{"compound": "tetragonal In2PSb", "space_group": "#115", "system": "shear strain of +2.4% between the [100] and [001] directions", "method": "DFT (LDA)", "strain energy [meV/atom]": 1.727, "shear stress [GPa]": 0.795}
{"compound": "trigonal In2GaAlSb4", "space_group": "#156", "system": "under biaxial strain of -3.6% in the (11-20) plane, other dimensions fixed", "method": "DFT-PBE", "remark": "doubtful", "strain energy [meV/atom]": 29.35}
{"compound": "monoclinic Li2MnO3", "system": "under uniaxial strain of +0.75% in the [100] direction", "method": "MACE-MPA-0 (machine-learned potential)", "remark": "not the ground state", "strain energy [meV/atom]": 0.358, "applied uniaxial stress (σ > 0 for tension) [GPa]": 1.748}
{"compound": "monoclinic PtPdSe2S2", "space_group": "#4", "system": "under uniaxial strain of +1.5% in the [100] direction", "method": "rev-vdW-DF2", "strain energy [meV/atom]": 2.030, "applied uniaxial stress (σ > 0 for tension) [GPa]": 2.086}
{"compound": "trigonal Ga5AlP6", "space_group": "#156", "system": "shear strain of +2.25% between the [0001] and [1-100] directions", "method": "GFN1-xTB (tight binding)", "strain energy [meV/atom]": 1.151, "shear stress [GPa]": 0.741}
{"compound": "tetragonal Ni9GaAl2", "space_group": "#123", "system": "under uniaxial strain of +3% in the [100] direction", "method": "SevenNet-l3i5 (machine-learned potential)", "strain energy [meV/atom]": 3.761, "applied uniaxial stress (σ > 0 for tension) [GPa]": 3.673}
{"compound": "RuV3O8", "space_group": "Cmmm", "system": "-0.5% uniaxial strain along [001]", "method": "PET-OMat-S (machine-learned potential)", "remark": "doubtful: it relaxed to a cell whose proportions differ from the given one's by over 8%", "strain energy [meV/atom]": 0.160, "applied uniaxial stress (σ > 0 for tension) [GPa]": -1.047}
{"compound": "monoclinic TaWMo2Se8", "space_group": "#8", "system": "under uniaxial strain of +0.75% in the [010] direction", "method": "PBE+D3(BJ)", "strain energy [meV/atom]": 0.556, "applied uniaxial stress (σ > 0 for tension) [GPa]": 1.243}
{"compound": "zincblende CdTe", "system": "-1% (001) biaxial strain", "method": "DFT (r2SCAN)", "strain energy [meV/atom]": 1.026, "⟨σ∥⟩ (tension positive) [GPa]": -0.416}
{"compound": "Al2PAs", "space_group": "Pmn21", "system": "-0.8% biaxial strain in the (001) plane", "method": "DFT-PBEsol", "strain energy [meV/atom]": 1.578, "⟨σ∥⟩ (tension positive) [GPa]": -1.429}
{"compound": "trigonal BiSb5Te6", "space_group": "#156", "system": "under uniaxial strain of +0.5% in the [11-20] direction", "method": "PBE+D3(BJ)", "strain energy [meV/atom]": 0.129, "applied uniaxial stress (σ > 0 for tension) [GPa]": 0.270}
{"compound": "tetragonal Si3C2Ge", "space_group": "#119", "system": "-3% (001) biaxial strain", "method": "DFT-PBEsol", "remark": "doubtful", "strain energy [meV/atom]": 21.07}
{"compound": "monoclinic TaNb3P4", "space_group": "#5", "system": "[100] axis strained by -1.5%, remaining dimensions unchanged", "method": "DFT (LDA)", "strain energy [meV/atom]": 5.342, "applied uniaxial stress (σ > 0 for tension) [GPa]": -7.588}
{"compound": "h-BN", "space_group": "#194", "system": "[11-20] axis strained by +3%, remaining dimensions unchanged", "method": "DFT (LDA)", "strain energy [meV/atom]": 21.57, "applied uniaxial stress (σ > 0 for tension) [GPa]": 26.31}
{"compound": "alpha-BeO", "system": "-1% (0001) biaxial strain", "method": "MACE-MPA-0 (machine-learned potential)", "strain energy [meV/atom]": 2.134, "⟨σ∥⟩ (tension positive) [GPa]": -4.965}
{"compound": "cotunnite-type SrH2", "space_group": "#62", "system": "-2.4% (001) biaxial strain", "method": "SevenNet-0 (machine-learned potential)", "strain energy [meV/atom]": 3.831, "⟨σ∥⟩ (tension positive) [GPa]": -1.754}
{"compound": "trigonal Sn2Ge5Si", "space_group": "#156", "system": "under uniaxial strain of +2.25% in the [0001] direction", "method": "PET-OMat-S (machine-learned potential)", "strain energy [meV/atom]": 4.373, "applied uniaxial stress (σ > 0 for tension) [GPa]": 2.325}
{"compound": "orthorhombic Li2BiNbO6", "space_group": "#38", "system": "under uniaxial strain of -1.5% in the [010] direction", "method": "DFT-PBEsol", "strain energy [meV/atom]": 0.876, "applied uniaxial stress (σ > 0 for tension) [GPa]": -1.230}
{"compound": "rhombohedral InAlO3", "space_group": "#146", "system": "-1% (0001) biaxial strain", "method": "DFT-PBEsol", "strain energy [meV/atom]": 2.995, "⟨σ∥⟩ (tension positive) [GPa]": -4.138}
{"compound": "SnGe3", "space_group": "P3m1", "system": "+2.4% uniaxial strain along [0001]", "method": "DFT (LDA)", "strain energy [meV/atom]": 5.386, "applied uniaxial stress (σ > 0 for tension) [GPa]": 2.806}
{"compound": "rhombohedral In4Ga3PAs6", "space_group": "#160", "system": "under uniaxial strain of -1.5% in the [0001] direction", "method": "DFT (r2SCAN)", "strain energy [meV/atom]": 2.205, "applied uniaxial stress (σ > 0 for tension) [GPa]": -1.801}
{"compound": "orthorhombic SnBi2Se2S", "space_group": "#44", "system": "under uniaxial strain of -0.5% in the [010] direction", "method": "PET-OMat-S (machine-learned potential)", "strain energy [meV/atom]": 0.277, "applied uniaxial stress (σ > 0 for tension) [GPa]": -0.660}
{"compound": "trigonal HfZrMo4N6", "space_group": "#156", "system": "under biaxial strain of +1.6% in the (0001) plane, other dimensions fixed", "method": "PET-OMat-S (machine-learned potential)", "strain energy [meV/atom]": 9.533, "⟨σ∥⟩ (tension positive) [GPa]": 8.550}
{"compound": "rhombohedral InGa4AsSb4", "space_group": "#160", "system": "under biaxial strain of +1% in the (11-20) plane, other dimensions fixed", "method": "PET-MAD-S 1.6 (machine-learned potential)", "strain energy [meV/atom]": 2.073, "⟨σ∥⟩ (tension positive) [GPa]": 1.135}